At the PBEsol level, ReCaSb2 (P4/nmm) (using the CaMnSb2 cell parameters) shows a calculated electronic band gap of 0.00 eV.

At the r²SCAN level, IrCuMo4WTa (Pmm2) ((010) plane strained biaxially by +1%) shows a maximum distance from Cu to its first-shell neighbors of 2.831 Å and an ε⊥ (normal to the (010) plane) of -0.606 %.

According to MS0, HfBe2 (P6/mmm) ([11-20] axis strained uniaxially by +1.5%) has an average DOS within approximately ±0.2 eV of the Fermi level of 0.523 states/eV per atom, a ⟨vF⟩ of 4.932 10⁵ m/s, a strain energy of 2.141 meV atom⁻¹ and a uniaxial stress (tension positive) of 3.527 GPa.

According to r2SCAN+rVV10, HgCdGe2P3As (P1) (remark: doubtful: it includes the strain energy of another functional's geometry) has an enthalpy of formation of -0.06 eV per atom.

According to DD-PBE0, PbCa3S4 (Cmmm) has a calculated electronic band gap of 3.24 eV.

According to HSE06, ZnNi2Y2 (Immm) has a mean atomic volume of 18.5 Å3/atom.

According to r²SCAN, orthorhombic LaTiO3 (Pnma) (+1.6% uniaxial strain along [001], other dimensions held) has an average nearest-neighbor distance of 2.113 Å, a shortest O–X distance (X in the first shell) of 2.010 Å and a maximum distance from O to its first-shell neighbors of 2.035 Å.

According to optB86b-vdW+U+SOC, Pt2ScSi2 (I4/mmm) has an average DOS within approximately ±0.2 eV of the Fermi level of 0.535 states/eV per atom.